DFT results

CuNiSe₃ (C2/m) by r2SCAN -> states at the Fermi level per eV per atom of its element (Cu 3d) 0.26, states at the Fermi level per eV per atom of its element (Ni 3d) 0.23, states at the Fermi level per eV per atom of its element (Se 4p) 0.38
Li₄FePtO₆ (C2) by r²SCAN+U -> states at the Fermi level per eV per atom of its element (Fe 3d) 0.52, states at the Fermi level per eV per atom of its element (Pt 5d) 1.01, states at the Fermi level per eV per atom of its element (O 2p) 0.54
La₂MnRh₃P₄ (P4̄m2) by r2SCAN -> states at the Fermi level per eV per atom of its element (La 5d) 0.32, states at the Fermi level per eV per atom of its element (La 4f) 0.074, states at the Fermi level per eV per atom of its element (Mn 3d) 0.44, states at the Fermi level per eV per atom of its element (Rh 4d) 0.38, states at the Fermi level per eV per atom of its element (P 3p) 0.22
Ti₂Co₁₂P₇ (P6̄) by r2SCAN -> states at the Fermi level per eV per atom of its element (Ti 3d) 0.95, states at the Fermi level per eV per atom of its element (Co 3d) 0.44, states at the Fermi level per eV per atom of its element (P 3p) 0.12